Q: What does DFT-LDA give for YZn3PAs2 (P-6m2)?
A: The heat of formation is -0.29 eV atom⁻¹.